LDA gives a sheet of Ga2SeS (two layers, turned 180°, S over Ga) (remark: doubtful) an E_vac − E_VBM of 5.64 eV.
HSE gives a sheet of Bi2SeTe2 (two layers, parallel, Te over Bi) an E_vac − E_VBM of 5.39 eV.
r2SCAN+D4 gives a sheet of Al2SeS (two layers, parallel, Se over Al) an E_vac − E_VBM of 6.05 eV.
PBE+rVV10L predicts that an atomically thin sheet of platinum diselenide (two layers, turned 180°, Se over Se) has an E_vac − E_VBM of 5.38 eV.
HSE predicts that a sheet of GeBiSbTe4 (remark: doubtful) has an E_vac − E_VBM of 5.40 eV.
HSE predicts that an atomically thin sheet of indium monoselenide has an E_vac − E_VBM of 6.51 eV.
PBE+D3(BJ) predicts that an atomically thin sheet of indium(III) sulfide (two layers, turned 180°, S over S) has an E_vac − E_VBM of 6.81 eV.
PBE+D3(BJ) predicts that an atomically thin sheet of indium monosulfide (two layers, parallel, S over S) has an E_vac − E_VBM of 6.19 eV.
GGA-PBEsol predicts that an atomically thin sheet of molybdenum ditelluride (two layers, turned 180°, Te over a hollow) has an E_vac − E_VBM of 4.00 eV.
PBE+SOC predicts that a sheet of MoSeTe (two layers, turned 180°, Te over Se) (remark: doubtful) has an E_vac − E_VBM of 5.36 eV.
PBE+D3(BJ) predicts that a sheet of GaSe (two layers, turned 180°, Se over Ga) has an E_vac − E_VBM of 5.47 eV.
r2SCAN+rVV10 predicts that an atomically thin sheet of cadmium(II) chloride (two layers, parallel, Cl over a deeper Cl) has an E_vac − E_VBM of 8.36 eV.
PBE+D3(BJ) gives an atomically thin sheet of platinum(IV) oxide (two layers, parallel, O over a deeper O) an E_vac − E_VBM of 6.96 eV.
PBE+D3(BJ) gives an atomically thin sheet of PtSSe (two layers, turned 180°, Se over Pt) (remark: doubtful) an E_vac − E_VBM of 5.99 eV.
PBE+D3(BJ) predicts that an atomically thin sheet of tungsten disulphide has an E_vac − E_VBM of 5.69 eV.
r2SCAN+rVV10 gives an atomically thin sheet of WSeTe (two layers, parallel, Te over a hollow) (remark: doubtful) an E_vac − E_VBM of 5.52 eV.